Task: estimate the r²SCAN result for an O vacancy with added F near the interface of amorphous SiO2 on amorphous InGaZnO4 (6.3 Å into the amorphous InGaZnO4 from interface 2) (remark: one site in one model; an unsure charge correction; a lower structure may be missing; not checked against measurements).
Answer: F binding energy relative to interstitial F 5.1 Å into a-InGaZnO$_4$, positive if bound, E$_F$ at the VBM of a-InGaZnO$_4$ 0.51 eV, E$_{bind}$ (> 0 if bound) relative to interstitial F 5.1 Å into amorphous InGaZnO$_4$, E$_F$ at mid-gap (a-InGaZnO$_4$) 1.54 eV and binding energy (positive if bound) relative to interstitial F 5.1 Å into the amorphous InGaZnO$_4$, Fermi level at the CBM of amorphous InGaZnO$_4$ 1.54 eV